Computed values

baddeleyite (O$_2$Zr), Cr$_{\mathrm{Zr}}$ / hybrid DFT (HSE06) / distance from the Cr atom to its nearest neighbour, O (charge +2) 1.61 Å / displacement of the Cr atom from the lattice site (charge +2) 0.27 Å / distance from the Cr atom to its nearest neighbour, O (charge +1) 1.61 Å / displacement of the Cr atom from the lattice site (charge +1) 0.29 Å / distance from the Cr atom to its nearest neighbour, O (charge 0) 1.80 Å / displacement of the Cr atom from the lattice site (charge 0) 0.29 Å
B-O$_5$Ta$_2$, Cr$_{\mathrm{Ta}}$ / hybrid DFT (HSE06) / distance from the Cr atom to its nearest neighbour, O (charge -2) 1.89 Å / displacement of the Cr atom from the lattice site (charge -2) 0.13 Å
rutile O$_2$Ti (P4$_2$/mnm), Cr$_{\mathrm{i}}$ / DFT (r2SCAN) / distance from the Cr atom to its nearest neighbour, O (charge +6) 1.65 Å / distance from the Cr atom to its nearest neighbour, O (charge +4) 1.79 Å / distance from the Cr atom to its nearest neighbour, O (charge +3) 1.88 Å / distance from the Cr atom to its nearest neighbour, O (charge +2) 1.89 Å
N$_2$OSi$_2$ (Cmc2$_1$), Cr$_{\mathrm{Si}}$ / hybrid DFT (HSE06) / distance from the Cr atom to its nearest neighbour, O (charge +1) 1.69 Å / displacement of the Cr atom from the lattice site (charge +1) 0.04 Å / distance from the Cr atom to its nearest neighbour, O (charge 0) 1.72 Å / displacement of the Cr atom from the lattice site (charge 0) 0.11 Å / distance from the Cr atom to its nearest neighbour, O (charge -1) 1.83 Å / displacement of the Cr atom from the lattice site (charge -1) 0.21 Å